Formula & Case & Method & Remark & Result \\
\hline
cubic LaRh2(111) on top of hexagonal CuS(0001) & - & r²SCAN+rVV10 & - & ideal work of separation 2.85 J/m2; shortest interatomic distance across the interface 2.23 Å; contact potential -0.79 eV \\
P63/mcm Ti5Si3(10-10) on P3221 SiO2(10-10) & - & r²SCAN+rVV10 with HSE06 band edges & this method failed a lab check: a barrier's change between two metals on one substrate & Schottky barrier Φ_n 2.85 eV; Schottky barrier Φ_p 5.01 eV \\
Sb in place of Ge or Si at the interface of Si0.75Ge0.25 on Si(110) & 1.19×10¹⁴ per cm² & HSE06 hybrid DFT & the alloy is an ordered stand-in & ΔE_seg (bulk Si → interface) -0.01 eV; segregation energy from bulk Si0.75Ge0.25 0.00 eV; dopant energy difference (Si0.75Ge0.25 interior minus Si interior) -0.01 eV \\
tetragonal LaCuOSe(102)/cubic BaO(100) heterojunction & - & r²SCAN+rVV10 with HSE06 band edges & - & valence band step from BaO to LaCuOSe 1.48 eV; conduction band step from BaO to LaCuOSe 0.88 eV \\